First-principles data

Crystal & Space group & Functional & Result \\
\hline
monoclinic Ge3MgO8Zn & Cm & DFT-PBEsol & Hill shear modulus 60.05 GPa; E_Hill 159.6 GPa; VRH Poisson's ratio 0.329 \\
cubic AlMg4Rh8Si3 & Pm-3m & MACE-MPA-0 (machine-learned potential) & Hill shear modulus 83.96 GPa; E_Hill 217.7 GPa; highest phonon frequency at q = 0 for the cell used in the calculation 369.6 cm-1; ΔE_mix vs. Fm-3m MgRh2Si and Fm-3m MgRh2Al -10.22 meV per atom; VRH Poisson's ratio 0.297; polycrystalline longitudinal elastic wave velocity vl 6.100 km/s \\